Computed values

Formula  Case  Theory  Remark  Harmonic-oscillator adsorption free energy at 10 Pa, 200 °C [eV]  Harmonic-oscillator adsorption free energy at 10 Pa, 300 °C [eV]  Harmonic-oscillator adsorption free energy at 10 Pa, 400 °C [eV]
N₂ adsorbed on the Si-terminated HfSi(210) surface (b < c < a)  -  rev-vdW-DF2  this method missed its lab check on binding energies  0.34  0.55  0.75
cyclic CH₂CH₂CH₂CH₂CH₂CH₂ adsorbed on Si-terminated Mo₅Si₃(110)  -  rev-vdW-DF2  this method missed its lab check on binding energies  0.61  0.83  1.04
cyclo[C(CH₂CH₃)(SiH₃)CHCHCHCH] on Ni-terminated δ-Ni₂Si(100) (axes b < a < c)  -  RPBE//rev-vdW-DF2  the same calculation in rev-vdW-DF2 missed its lab check on binding energies  0.07  0.39  0.71
CH2CCH2 adsorbed on N-terminated ε-TaN(10-11)  -  rev-vdW-DF2  this method missed its lab check on binding energies  -2.09  -1.80  -1.52
AlBr adsorbed on the W(110) surface  -  r2SCAN+rVV10//rev-vdW-DF2  the same calculation in rev-vdW-DF2 missed its lab check on binding energies  -2.21  -1.97  -1.73
IrO₃ adsorbed on the Ir(211) surface  -  RPBE//rev-vdW-DF2  the same calculation in rev-vdW-DF2 missed its lab check on binding energies  -1.56  -1.27  -0.99
Al(N(CH₃)₂)3 on the Al termination of RuAl(100)  -  r2SCAN+rVV10//rev-vdW-DF2  the same calculation in rev-vdW-DF2 missed its lab check on binding energies  -1.54  -1.22  -0.90
AlH₂I adsorbed on the Mo(110) surface  -  optB88-vdW//rev-vdW-DF2  the same calculation in rev-vdW-DF2 missed its lab check on binding energies; a bond is so stretched that an adsorbate may be little more than its pieces  -2.34  -2.08  -1.83
atomic Cl adsorbed on Si-terminated C49-TiSi2(021) (axes a < c < b)  -  RPBE//rev-vdW-DF2  the same calculation in rev-vdW-DF2 missed its lab check on binding energies  -2.22  -2.01  -1.80
RhI₃ adsorbed on the Rh(111) surface  -  r2SCAN+rVV10//rev-vdW-DF2  the same calculation in rev-vdW-DF2 missed its lab check on binding energies; the slab's lower magnetic state isn't used  -5.90  -5.60  -5.32
PF3 adsorbed on Al/Co-terminated CoAl(110)  -  optB88-vdW//rev-vdW-DF2  the same calculation in rev-vdW-DF2 missed its lab check on binding energies  -0.61  -0.36  -0.11
CH₃ adsorbed on Al₃Sc(111) exposing both Al and Sc atoms  -  RPBE//rev-vdW-DF2  the same calculation in rev-vdW-DF2 missed its lab check on binding energies  -0.42  -0.18  0.05
RuO₃ adsorbed on the Ru(101̄1) surface  -  r2SCAN+rVV10//rev-vdW-DF2  the same calculation in rev-vdW-DF2 missed its lab check on binding energies  -4.96  -4.67  -4.38
PH3 adsorbed on Mo/Si-terminated tetragonal MoSi2(110)  -  RPBE//rev-vdW-DF2  the same calculation in rev-vdW-DF2 missed its lab check on binding energies  0.15  0.37  0.59
HMe-amd adsorbed on Si-terminated NiSi2(111)  HMe-amd: N,N'-dimethylacetamidine  optB88-vdW//rev-vdW-DF2  the same calculation in rev-vdW-DF2 missed its lab check on binding energies  -0.08  0.20  0.48
AlI3 adsorbed on Al-terminated Al3Ti(110)  -  rev-vdW-DF2  this method missed its lab check on binding energies; some starts fell apart, so it may be short-lived  -1.10  -0.84  -0.58
Al(C₂H₅)I₂ adsorbed on the Al-terminated θ-CuAl₂(001) surface  -  r2SCAN+rVV10//rev-vdW-DF2  the same calculation in rev-vdW-DF2 missed its lab check on binding energies  -0.57  -0.29  -0.02
atomic Cl on the mixed Si/Ti-terminated Ti₅Si₃(0001) surface  -  optB88-vdW//rev-vdW-DF2  the same calculation in rev-vdW-DF2 missed its lab check on binding energies; the program warned about an electronic state  -4.01  -3.80  -3.59
CH₄ adsorbed on NiSi(111) exposing both Ni and Si atoms  -  optB88-vdW//rev-vdW-DF2  the same calculation in rev-vdW-DF2 missed its lab check on binding energies  0.60  0.75  0.90
atomic F adsorbed on Si-terminated MnP-type RhSi(011) (axes b < a < c)  -  optB88-vdW//rev-vdW-DF2  the same calculation in rev-vdW-DF2 missed its lab check on binding energies  -4.47  -4.26  -4.05
Al(CH₃CH(CH₂)CH₃)2Cp adsorbed on the Al/Rh-terminated RhAl(110) surface  -  rev-vdW-DF2  this method missed its lab check on binding energies; some starts fell apart, so it may be short-lived  -1.05  -0.72  -0.40
HCHO adsorbed on the Pt(111) surface  -  optB88-vdW//rev-vdW-DF2  the same calculation in rev-vdW-DF2 missed its lab check on binding energies  0.66  0.92  1.18
WF₃ adspecies on the Si termination of tetragonal WSi₂(112)  -  optB88-vdW//rev-vdW-DF2  the same calculation in rev-vdW-DF2 missed its lab check on binding energies; some starts fell apart, so it may be short-lived  -2.46  -2.16  -1.88
AlBr on Al-terminated Al₃Ta(110)  -  r2SCAN+rVV10//rev-vdW-DF2  the same calculation in rev-vdW-DF2 missed its lab check on binding energies; the surface itself rearranges; some starts fell apart, so it may be short-lived  -0.65  -0.41  -0.17
Si-terminated IrSi(011) slab (axes b < a < c) carrying adsorbed NO  -  RPBE//rev-vdW-DF2  the same calculation in rev-vdW-DF2 missed its lab check on binding energies  0.32  0.58  0.84
HF adsorbed on Mo/N-terminated β-Mo2N(001)  -  r2SCAN+rVV10//rev-vdW-DF2  the same calculation in rev-vdW-DF2 missed its lab check on binding energies  0.39  0.60  0.80
AlHI₂ adsorbed on IrAl(110) exposing both Al and Ir atoms  -  RPBE//rev-vdW-DF2  the same calculation in rev-vdW-DF2 missed its lab check on binding energies; a bond is so stretched that an adsorbate may be little more than its pieces; some starts fell apart, so it may be short-lived  -1.04  -0.78  -0.51
CH3NH2 adsorbed on Si-terminated CoSi2(111)  -  optB88-vdW//rev-vdW-DF2  the same calculation in rev-vdW-DF2 missed its lab check on binding energies  0.11  0.35  0.59
SiH₂F₂* on mixed Ru/Si-terminated RuSi(110) (CsCl structure)  -  rev-vdW-DF2  this method missed its lab check on binding energies; some starts fell apart, so it may be short-lived  -0.38  -0.12  0.13
c-CH₂CH₂CH₂CHCH/Cu(111)  -  r2SCAN+rVV10//rev-vdW-DF2  the same calculation in rev-vdW-DF2 missed its lab check on binding energies  0.39  0.64  0.88
c-CH₂CH₂CH₂CH₂CH₂CH₂/Co(0001)  -  r2SCAN+rVV10//rev-vdW-DF2  the same calculation in rev-vdW-DF2 missed its lab check on binding energies  0.38  0.60  0.82
Hacac adsorbed on Si-terminated PtSi(011) (axes b < a < c)  Hacac: acetylacetone (enol)  r2SCAN+rVV10//rev-vdW-DF2  the same calculation in rev-vdW-DF2 missed its lab check on binding energies  -0.94  -0.65  -0.36